crystal  symmetry  system  measured  method  remark  result
AgInSe2  R-3m  -  AgInSe2 (I-42d): formation enthalpy = -241.8 kJ/mol  GGA-PBEsol  -  formation energy -0.33 eV/atom
orthorhombic Fe₂Co₃Pt  Cmmm  -  -  GGA-PBEsol  -  volume 11.7 Å³/atom
tetragonal WReO₆  P4/mmm  +3.6% shear strain between [001] and [100]  -  revTPSS  -  calculated band gap 0.00 eV
zinc-blende ZnS  F-43m  -3.6% biaxial strain in the (001) plane, other dimensions held  -  PET-OMat-S (machine-learned potential)  -  lowest optical phonon at the zone centre (negative if imaginary) 293.5 cm⁻¹
monoclinic LaAsS₃  P2₁/m  -  -  PBEsol0  -  calculated smallest direct gap 2.886 eV
B2 PtTi  Pm3̄m  -  -  WC  -  density of states within about 0.2 eV of the Fermi level 1.405 states/eV per atom; mean Fermi velocity 3.951 10⁵ m/s
Zn5S4Te  R3m  -  -  WC  doubtful: the gap is so narrow that the bands may be crossed or inverted  calculated band gap 0.09 eV
HfSiO4  F-43m  -  HfSiO4 (phase not stated): electronic permittivity = 3.8  LDA  -  lowest optical phonon at the zone centre (negative if imaginary) 47.74 cm⁻¹; mean electronic relative permittivity 2.240
tetragonal Mn₆FeNi₇  P4/mmm  -4.5% biaxial strain in the (001) plane, other dimensions held  -  MEAM (force field)  -  energy relative to the unstrained cell 52.39 meV/atom; mean in-plane stress, positive in tension -17.76 GPa
PtNiGe2  P21/m  -  -  vdW-DF-cx  -  volume 15.1 Å³/atom
monoclinic Mg₂Sc₂AlGaO₈  Pm  -  -  LDA  -  volume 10.7 Å³/atom
tetragonal CsMn₂P₂  I4/mmm  -  -  r²SCAN  doubtful: the run may have ended in a false, metastable or unconverged electronic or spin state  net magnetic moment 0.87 μB/atom